Simulation summary

the gas-phase dissociative ionization e⁻ + CoCl2(NH3) → CoCl(NH3)⁺ + Cl + 2 e⁻ was studied in CCSD(T)//ωB97X-D3(BJ) (remark: not checked against measurements), where its thermochemical threshold at 0 K equals 11.06 eV.
Within B2GP-PLYP-D3(BJ)//ωB97X-D3(BJ), the gas-phase dissociative electron attachment e⁻ + GaMe(SH) → GaMe + SH⁻ (remark: not checked against measurements) is found to have a thermochemical threshold at 0 K of -0.13 eV.
the process e⁻ + Si(NCO)4 → Si(NCO)3 + NCO⁻ (dissociative attachment, gas phase) was studied in ωB97M-V//ωB97X-D3(BJ) (remark: not checked against measurements), where its thermochemical threshold at 0 K equals 1.89 eV.
Within PBE0-D3(BJ)//ωB97X-D3(BJ), the gas-phase dissociative ionization e⁻ + Si(CH2SiMe3)Cl3 → Si(CH2SiMe3)Cl2 + Cl⁺ + 2 e⁻ (remark: not checked against measurements) is found to have a thermochemical threshold at 0 K of 17.63 eV.
Within r2SCAN-D4//ωB97X-D3(BJ), the reaction SnH2F2(g) + e⁻ → SnH2F(g) + F⁻(g) (remark: not checked against measurements) is found to have a thermochemical threshold at 0 K of 1.70 eV.
Within r2SCAN-D4//ωB97X-D3(BJ), dissociative electron attachment to gas-phase ScI2 yielding ScI⁻ + I (remark: not checked against measurements) is found to have a thermochemical threshold at 0 K of 2.43 eV.
Within r2SCAN-D4//ωB97X-D3(BJ), the gas-phase dissociative ionization e⁻ + BCl2(NEt2) → BCl2⁺ + NEt2 + 2 e⁻ (remark: not checked against measurements) is found to have a thermochemical threshold at 0 K of 12.42 eV.
Within r2SCAN-D4//ωB97X-D3(BJ), the gas-phase dissociative electron attachment e⁻ + NbF4(NHMe) → NbF3(NHMe) + F⁻ (remark: not checked against measurements) is found to have a thermochemical threshold at 0 K of 2.30 eV.
gas-phase O2⁺ formation via e⁻ + CF3OO → CF3 + O2⁺ + 2e⁻ (parent molecule: trifluoromethylperoxyl radical) was studied in ωB97M-V//ωB97X-D3(BJ) (remark: not checked against measurements), where its thermochemical threshold at 0 K equals 13.96 eV.
Within r2SCAN-D4//ωB97X-D3(BJ), ion-pair production in the gas phase (e + FeI2(CO) → CO⁺ + FeI2⁻ + e) (remark: not checked against measurements) is found to have a thermochemical threshold at 0 K of 12.36 eV.
Within PBE0-D3(BJ)//ωB97X-D3(BJ), the gas-phase dissociative ionization e⁻ + MoCl(NMe2) → MoCl⁺ + NMe2 + 2 e⁻ (remark: not checked against measurements) is found to have a thermochemical threshold at 0 K of 11.06 eV.
Within CCSD(T)//ωB97X-D3(BJ), the gas-phase dissociative electron attachment e⁻ + TiF(OH) → TiF⁻ + OH (remark: not checked against measurements) is found to have a thermochemical threshold at 0 K of 4.36 eV.
Within CCSD(T)//ωB97X-D3(BJ), the gas-phase dissociative electron attachment e⁻ + MnMe2 → MnMe + CH3⁻ (remark: not checked against measurements; a ground state's spin is unsure) is found to have a thermochemical threshold at 0 K of 2.71 eV.
the gas-phase dissociative ionization e⁻ + AlH2(OSiMe3) → AlH2 + OSiMe3⁺ (rearranged) + 2 e⁻ was studied in r2SCAN-D4//ωB97X-D3(BJ) (remark: not checked against measurements), where its thermochemical threshold at 0 K equals 11.65 eV.
Within r2SCAN-D4//ωB97X-D3(BJ), the gas-phase dissociative ionization e⁻ + ZnMe2(NH3) → ZnMe2 + NH3⁺ + 2 e⁻ (remark: not checked against measurements) is found to have a thermochemical threshold at 0 K of 10.22 eV.
Within ωB97M-V//ωB97X-D3(BJ), the gas-phase dissociative electron attachment e⁻ + InH(OMe) → In(OMe)⁻ + H (remark: not checked against measurements) is found to have a thermochemical threshold at 0 K of 0.78 eV.
Within PBE0-D3(BJ)//ωB97X-D3(BJ), the gas-phase dissociative electron attachment e⁻ + W(iPr)Cl5 → WCl5 + iPr⁻ (remark: not checked against measurements) is found to have a thermochemical threshold at 0 K of 1.17 eV.
Within ωB97M-V//ωB97X-D3(BJ), the process e⁻ + RhCl2(NH2) → RhCl2 + NH2⁻ (dissociative attachment, gas phase) (remark: not checked against measurements; a ground state's spin is unsure) is found to have a thermochemical threshold at 0 K of 1.29 eV.
Within r2SCAN-D4//ωB97X-D3(BJ), the gas-phase dissociative ionization e⁻ + SiH2(vinyl) → SiH2⁺ + C2H3 + 2 e⁻ (remark: not checked against measurements) is found to have a thermochemical threshold at 0 K of 12.24 eV.
Within PBE0-D3(BJ)//ωB97X-D3(BJ), the gas-phase dissociative electron attachment e⁻ + AlCpCl2 → AlCl2 + Cp⁻ (remark: not checked against measurements) is found to have a thermochemical threshold at 0 K of 1.63 eV.
Within B2GP-PLYP-D3(BJ)//ωB97X-D3(BJ), the AuCl⁻ + N2 channel of dissociative attachment to AuCl(N2) in the gas phase (remark: not checked against measurements) is found to have a thermochemical threshold at 0 K of -0.84 eV.
the gas-phase dissociative ionization e⁻ + GaMe3(NCMe) → GaMe3⁺ + MeCN + 2 e⁻ (NCMe: acetonitrile) was studied in ωB97M-V//ωB97X-D3(BJ) (remark: not checked against measurements), where its thermochemical threshold at 0 K equals 9.00 eV.
Within ωB97M-V//ωB97X-D3(BJ), the gas-phase ion-pair formation e⁻ + MoCp2(OMe)2 → MoCp2(OMe)⁺ + OCH3⁻ + e⁻ (remark: not checked against measurements) is found to have a thermochemical threshold at 0 K of 6.31 eV.
Within B2GP-PLYP-D3(BJ)//ωB97X-D3(BJ), the gas-phase dissociative electron attachment e⁻ + Mg(SH) → Mg + SH⁻ (remark: not checked against measurements) is found to have a thermochemical threshold at 0 K of -0.17 eV.
Within PBE0-D3(BJ)//ωB97X-D3(BJ), electron-impact cracking of MoFCl2 gas to MoCl2⁺ + F + 2e⁻ (remark: not checked against measurements) is found to have a thermochemical threshold at 0 K of 13.75 eV.
Within PBE0-D3(BJ)//ωB97X-D3(BJ), electron-impact ion-pair formation from gas-phase GeOCl2 giving GeCl2⁺ and O⁻ (remark: not checked against measurements) is found to have a thermochemical threshold at 0 K of 11.85 eV.
electron-impact ion-pair formation from gas-phase ZrOBr2 giving ZrBr2⁺ and O⁻ was studied in CCSD(T)//ωB97X-D3(BJ) (remark: not checked against measurements), where its thermochemical threshold at 0 K equals 13.51 eV.
dissociative electron attachment to gas-phase LuI2 yielding LuI⁻ + I was studied in ωB97M-V//ωB97X-D3(BJ) (remark: not checked against measurements; includes a large, rough spin-orbit shift), where its thermochemical threshold at 0 K equals 2.60 eV.
the gas-phase dissociative electron attachment e⁻ + TiF4(OMe2) → TiF3(OMe2)⁻ (as loosely held pieces) + F was studied in r2SCAN-D4//ωB97X-D3(BJ) (remark: not checked against measurements; a ground state's spin is unsure), where its thermochemical threshold at 0 K equals 5.57 eV.
Within PBE0-D3(BJ)//ωB97X-D3(BJ), the process e⁻ + MgH(OH) → MgH + OH⁻ (dissociative attachment, gas phase) (remark: not checked against measurements) is found to have a thermochemical threshold at 0 K of 2.90 eV.
dissociative ionization of gaseous MoOCl into MoCl + O⁺ + 2 e⁻ by electron impact was studied in r2SCAN-D4//ωB97X-D3(BJ) (remark: not checked against measurements), where its thermochemical threshold at 0 K equals 19.98 eV.
the gas-phase ion-pair formation e⁻ + HfCp2(NH2)2 → HfCp(NH2)2⁺ + Cp⁻ + e⁻ was studied in ωB97M-V//ωB97X-D3(BJ) (remark: not checked against measurements), where its thermochemical threshold at 0 K equals 7.72 eV.